Computed values

| compound | case | theory | remark | result |
|---|---|---|---|---|
| (001)-(2×1) surface of Si, clean away from the reaction site | reaction CH3* → CH2* + H* (decomposition of an adsorbed fragment; the group's H moves to a surface Si atom that is two bonds from its site, and its C atom bonds to a surface Si atom that is bonded to its site) at the two atoms of one dimer (Si-CH3 and Si-H), 2.36 nm² supercell | transition-state theory on HSE06-D3(BJ)//r2SCAN+rVV10 | r2SCAN+rVV10 missed its lab check on barriers; a bare dimer is flat rather than buckled in some state; a state with two lone dangling bonds may have a lower, spin-polarized form | log10 of the rate constant of crossing the barrier in s⁻¹ (400 °C) -2.5; log10 of the rate constant of crossing the barrier in s⁻¹ (600 °C) 1.0; log10 of the rate constant of crossing the barrier in s⁻¹ (800 °C) 3.3; log10 of the rate constant of crossing the barrier in s⁻¹ (1000 °C) 4.8 |
| hydroxylated α-cristobalite SiO₂(101) with 4.9 single silanols per nm² | reaction O-Sn(NMe2)3* + NH3 → O-Sn(NH2)(NMe2)2* + HNMe2 (co-reactant's ligand exchange; following O-H* + Sn(NMe2)4 → O-Sn(NMe2)3* + HNMe2; the grafted Sn is bonded to one O of the surface), 1.63 nm² supercell | transition-state theory on ωB97M-V//r2SCAN+rVV10 | r2SCAN+rVV10 missed its lab check on barriers; the products lie above the transition state | log10 of the rate constant of crossing the barrier in s⁻¹ (from the adsorbed state, 300 °C) 7.6; log10 of the rate constant of crossing the barrier in s⁻¹ (from the adsorbed state, 400 °C) 8.2 |
| otherwise H-saturated Si(001)(2×1) | reaction NH3(g) → NH2* + H* (dissociative adsorption; NH2 goes to the Si atom and H to the Ge atom) at the two atoms of one dimer (bare Si and bare Ge), 2.36 nm² supercell | transition-state theory on RPBE//r2SCAN+rVV10 | r2SCAN+rVV10 missed its lab check on barriers | log10 of the rate constant of crossing the barrier in s⁻¹ (from the adsorbed state, 1000 °C) 9.5 |